Calculated properties

aluminum antimonate [I4₁md] by r2SCAN, at 300 K with vibrations -> mean atomic volume at T = 300 K (r²SCAN, lattice vibrations included) 10.31 Å³/atom